the reaction Ir(cod)(Cp)* → Ir(cyclo[CCH2CH2CHCHCH2CH2CH])(Cp)* + H* on Ir(100), cod: 1,5-cyclooctadiene / RPBE//rev-vdW-DF2 (remark: this method puts whole depositions too far uphill; an adsorbate's ring lies on the surface, and has nearly left its metal) / reaction energy at infinite separation of the adsorbed species -1.97 eV
reaction Al(EtCp)(CH3)* → Al(EtCp)* + CH3* on Al-terminated NiAl(100) / r2SCAN+rVV10//rev-vdW-DF2 (remark: this method puts whole depositions too far uphill; an adsorbate's ring lies on the surface, and has nearly left its metal) / reaction energy at infinite separation of the adsorbed species -0.43 eV
Rh(111) surface step CH$_3$CH$_2$OH(a) → CH$_3$CHOH(a) + H(a) (1.9 MeCp/nm² preadsorbed), 1.57 nm² cell / optB88-vdW//rev-vdW-DF2 (remark: not checked against measurements) / reaction energy at infinite separation of the adsorbed species 0.00 eV